Task: estimate the r2SCAN meta-GGA result for Nb2MnNi9 (No. 123).
Answer: magnetic moment 0.00 μB per atom

Q: What does r2SCAN meta-GGA give for MnPd4Cu2Te (No. 166)?
A: The magnetic moment is 0.00 μB per atom.

Task: estimate the r2SCAN meta-GGA result for Y4PdGa3 (No. 25).
Answer: magnetic moment 0.04 μB per atom

Task: estimate the r2SCAN meta-GGA result for Co2ZnGa (No. 123).
Answer: magnetic moment 0.00 μB per atom

Q: What does r2SCAN meta-GGA give for SrGdF5 (C2/c)?
A: The magnetic moment is 0.00 μB per atom.

Task: estimate the r²SCAN+rVV10 result for Y5CuBi3 (No. 189).
Answer: magnetic moment 0.24 μB per atom

Q: What does r2SCAN meta-GGA give for TlCu2MnS4 (No. 121)?
A: The magnetic moment is 0.50 μB per atom.

Q: What does r2SCAN meta-GGA give for MnCu4Zn3 (No. 166)?
A: The magnetic moment is 0.00 μB per atom.

Q: What does r²SCAN+U give for ZrWO4 (I41/amd)?
A: The magnetic moment is 0.33 μB per atom.

Task: estimate the r2SCAN meta-GGA result for Ti3Ni12Ga (No. 187).
Answer: magnetic moment 0.04 μB per atom

Task: estimate the r²SCAN+rVV10 result for Cs2OsO3 (No. 194).
Answer: magnetic moment 0.00 μB per atom

Q: What does r2SCAN meta-GGA give for CrPt6Zn (No. 123)?
A: The magnetic moment is 0.00 μB per atom.